First-principles data

We ran r2SCAN meta-GGA on an In atom (neighbours O at 2.06, 2.12, 2.15 and 2.16 Å; nearest metal Zn at 2.82 Å; 2.1 Å from the defect) at an O vacancy holding one H (charge 0; as H on metal; the missing O was bonded to 1 In, 1 Ga and 1 Zn; nearest metals Zn at 1.7 Å, In at 2.1 Å, Ga at 2.5 Å, Zn at 3.2 Å and Zn at 3.5 Å) in amorphous InGaZnO4 (cooled at 270 K/ps) (remark: a learned potential made the glass; this form is never the stable one in HSE06) and found that its s-like net spin within the atom's PAW radius is 0.034 electrons, its p contribution to the atom's net spin in its projector augmented-wave (PAW) sphere is 0.043 electrons and its local d spin magnetization in the PAW sphere is 0.023 electrons.